Simulation summary

[r²SCAN+D3(BJ)] Au3Ga3SSe5 in Cm: DOS near E_F (about ±0.4 eV) = 0.275 states/eV per atom
[PBEsol] InGaAl3N5 in Imm2: polarization-averaged long-wavelength refractive index = 2.356
[PBEsol] CaGeIn4O8 in R3m: lowest optical phonon frequency at Γ (imaginary shown as negative) = 88.80 1/cm, average high-frequency dielectric constant = 5.308, polarization-averaged long-wavelength refractive index = 2.304
[r2SCAN] Ba2SrAl2O6 in C2/m (remark: doubtful): hole effective mass m_h* harmonically averaged over directions = 2.786 m_0
[r2SCAN] MgLaCuZn in F-43m: crystallographic density D_x = 5.749 g/cm3, mean NN distance = 3.015 Å, cell length a = 6.962 Å, average distance from the La site to its 8 nearest neighbors = 3.015 Å
[r²SCAN+D3(BJ)-ATM] K2YTlI6 in R3 (remark: doubtful: it includes the strain energy of another functional's geometry): ΔE_f = -1.69 eV atom⁻¹
[ωB97X] wurtzite MgSe in P63mc, +2.25% [1-100] uniaxial strain: theoretical bandgap = 7.93 eV; vs expt.: unstrained MgSe (zinc blende, F-43m): band gap = 4.05 eV (300 K)
[AFQMC] KClF in I4/mmm: energy of cohesion = 3.034 eV atom⁻¹
[r²SCAN+D3(BJ)] HfNbSnS6 in R3: mean atomic volume = 22.2 Å^3/atom
[HSE06] ScPd5Sb in P4/mmm, on the lattice of ScPd5As: DOS near E_F (about ±0.2 eV) = 0.131 states/eV per atom
[HSEsol+SOC] ZrVNb2N4 in Pmm2: DOS near E_F (about ±0.2 eV) = 0.352 states/eV per atom
[PBEsol] SnGe3Si6 in Imm2, +3% biaxial strain in the (100) plane: mean atomic volume = 23.0 Å^3/atom
[PBEsol+DMFT] TiAg3 in P63/mmc: max. long-lived d moment (PM state) = 0.964 μB, maximum short-time (τ = 0) d-shell moment = 1.889 μB, quasiparticle mass enhancement = 1.755
[r²SCAN+D3(BJ)] Pt3Se4Te2 in P3m1, pressure: 0.5 GPa: cell length a = 3.849 Å, length of lattice vector c = 15.19 Å, crystallographic density D_x = 9.857 g/cm3, mean NN distance = 2.572 Å, shortest bond length from Se to its first coordination sphere = 2.540 Å, distance from selenium to the furthest atom in its first coordination sphere = 2.566 Å
[r2SCAN] TaRhNiMn in I-4m2 (remark: not the ground state): magnetization M = 0.95 μB/atom
[HSE06] AgAlTe2 in P-4m2: elastic constant C13 = 37.32 GPa, elastic constant C33 = 63.45 GPa, elastic constant C44 = 22.30 GPa, ν (Hill average) = 0.331, longitudinal wave velocity of the polycrystalline aggregate = 3.628 km s⁻¹, transverse sound velocity v_t of the polycrystalline aggregate = 1.825 km s⁻¹